## CuGeSe3 (C2/m)
r2SCAN+rVV10 results
interband ε2 averaged over 800–2500 nm: 7.0

## calcium magnesium copper germanide CaMgCuGe2 (I-4m2)
r²SCAN results
D(EF): 0.20 per eV per atom

## lithium barium copper phosphide Li2BaCu2P2 (R-3m)
r²SCAN results
interband part of Im ε(ω) at a photon energy of 3 eV: 8.4
interband part of Im ε(ω) at a photon energy of 5 eV: 8.4

## cesium thallium calcium chloride Cs2TlCa2Cl7 (I4/mmm)
HSE results
calculated VBM–CBM gap: 5.80 eV